Q: What does HSE06 hybrid DFT give for P substituting for C (next to 6 Zr) in YZr3C2S2 in P3m1 (1 in 8)?
A: The substitution energy E_sub is -0.30 eV.